First-principles data

We ran RPBE//r2SCAN+rVV10 on the etch step (*Si)2(*SiF)SiF + ClF(g) → (*Si)(*SiF)SiF2 + *SiCl (ClF breaking the Si-Si back bond) on (100) silicon with a 2×1 dimer reconstruction and every dimer atom singly F-terminated (A_cell = 1.18 nm²) (remark: not checked against measurements) and found that its adsorption energy before reaction (negative if bound) is 0.18 eV and its reaction energy (from the separated reactants to the product) is -2.87 eV. When the etch step (*O)SiF3 + CH3F(g) → *OCH3 + SiF4(g) (CH3F breaking the last Si-O back bond; once the site has reacted with 2 HF) on amorphous SiO2 surface with a coverage of 4.1 OH/nm² (reaction site: Si, initial bonds to F: 1.56, 1.57 and 1.57 Å, to O: 1.60 Å, bond broken: 1.60 Å, cell area: 1.45 nm²) is calculated with HSE06-D3(BJ)//r2SCAN+rVV10 with a ωB97M-V cluster correction (remark: not checked against measurements; one patch of a glass that a learned potential made; one site of one small amorphous model; the surface is metastable, as it has a lower form), the adsorption energy before reaction (negative if bound) is -0.36 eV, the reaction energy (from the separated reactants to the separated products) is 0.13 eV and the reaction energy (from the separated reactants to the adsorbed products, before desorption) is -0.20 eV. When the reaction SiH2Cl2(g) + H* → SiHCl2* + H2(g) (exchange with a surface group; the two bonds swap partners) at a surface Ge atom on H-covered Ge(111) (1.25 nm² cell) is calculated with ωB97M-V//r2SCAN+rVV10 (remark: not checked against measurements), the adsorption energy before reaction (negative if bound) is -0.28 eV, the reaction energy (from the separated reactants to the separated products) is -0.38 eV, the reaction energy (from the separated reactants to the adsorbed products, before desorption) is -0.42 eV and the desorption energy of the gaseous product is 0.04 eV. We ran ωB97M-V//r2SCAN+rVV10 on the reaction Ge2H6(g) + Cl* → GeH3* + GeH3Cl(g) (exchange with a surface group; the two bonds swap partners) at a surface Ge atom next to Ge on Cl-terminated Si(001)-(2×1) (in-plane supercell area 2.36 nm²) (remark: not checked against measurements) and found that its adsorption energy before reaction (negative if bound) is -0.27 eV, its reaction energy (from the separated reactants to the separated products) is -0.39 eV and its reaction energy (from the separated reactants to the adsorbed products, before desorption) is -0.49 eV.